Calculated properties

According to r2SCAN, AlSb (space group R-3m) (at 2 GPa) has a computed VBM–CBM gap of 0.00 eV. Experiment gives AlSb (sphalerite, F-43m) at ambient pressure a band gap of 1.6 eV (298 K).

At the r²SCAN+rVV10 level, BaCaTiSnO₆ (space group I4̄) shows a computed VBM–CBM gap of 3.46 eV.